{"formula": "ordered InSe0.5S0.5", "sg": "R3m, no. 160", "case": "neutral S vacancy defect (Vac_S), supercell size: 28 atoms", "xc": "HSE06@PBE", "calculated max. energy gap near EF [eV]": 1.171, "calculated ε(lowest unoccupied) − ε(highest occupied) [eV]": 1.171}
{"formula": "ordered Sn0.5Ge0.5Si2N4", "sg": "Pm, no. 6", "case": "neutral antisite Sn on the Si sublattice (Sn_Si) (site 1 of 4), supercell size: 28 atoms", "xc": "HSE06", "calculated max. energy gap near EF [eV]": 4.126, "calculated ε(lowest unoccupied) − ε(highest occupied) [eV]": 4.126}
{"formula": "ordered Sc0.5Al0.5N", "sg": "R-3m, no. 166", "xc": "LDA", "calculated max. energy gap near EF [eV]": 0.691, "calculated ε(lowest unoccupied) − ε(highest occupied) [eV]": 0.691}
{"formula": "CdSnO3", "sg": "C2/m", "case": "Sb substituting for Sn, 16.7% Sb", "observed": "undoped CdSnO3 (perovskite): band gap 3.0 eV", "xc": "PBE+D2", "calculated max. energy gap near EF [eV]": 0.648, "calculated ε(lowest unoccupied) − ε(highest occupied) [eV]": 0.000}